With r²SCAN+rVV10, we obtain for YCrB4 [Pbam] a shear modulus G of 215 GPa and a tensile modulus of 478 GPa.
With r²SCAN, we obtain for Hf4SiN2 [Cmcm] a shear modulus G of 109 GPa and a tensile modulus of 277 GPa.
With r²SCAN+rVV10, we obtain for ZnGaPbSb3 [Imm2] a shear modulus G of 23 GPa and a tensile modulus of 61 GPa.
Calculations on LaNi3Cu2 [P6/mmm] with r²SCAN yield a shear modulus G of 55 GPa and a tensile modulus of 145 GPa.
With r²SCAN, we obtain for Mg14ZrCd [P-6m2] a shear modulus G of 23 GPa and a tensile modulus of 58 GPa.
Calculations on Sr4Ag3In [Pmm2] with r²SCAN yield a shear modulus G of 12 GPa and a tensile modulus of 33 GPa.
With r²SCAN+U, we obtain for Fe2Ge3O8 [C2/m] a shear modulus G of 63 GPa and a tensile modulus of 168 GPa.
With r²SCAN+rVV10, we obtain for Td-TaIrTe4 a shear modulus G of 19 GPa and a tensile modulus of 50 GPa.
Calculations on Ca8La8CuCo7Nb8O48 [P1] with r²SCAN+U yield a shear modulus G of 55 GPa and a tensile modulus of 149 GPa.
With r²SCAN+rVV10, we obtain for Th5OsPt4 [I4/m] a shear modulus G of 28 GPa and a tensile modulus of 77 GPa.
Calculations on HfCoPt2 [P4/mmm] with r²SCAN yield a shear modulus G of 115 GPa and a tensile modulus of 292 GPa.
Calculations on CaSnTeO6 [P312] with r²SCAN+rVV10 yield a shear modulus G of 57 GPa and a tensile modulus of 145 GPa.
With r²SCAN, we obtain for Cr7TiO12 [P1] a shear modulus G of 106 GPa and a tensile modulus of 275 GPa.
With r²SCAN, we obtain for TiNiOs [P63/mmc] a shear modulus G of 103 GPa and a tensile modulus of 272 GPa.
Calculations on NaCu2Ga3 [Cmcm] with r²SCAN yield a shear modulus G of 32 GPa and a tensile modulus of 83 GPa.
Calculations on Y3Sb2Se [Immm] with r²SCAN+rVV10 yield a shear modulus G of 44 GPa and a tensile modulus of 110 GPa.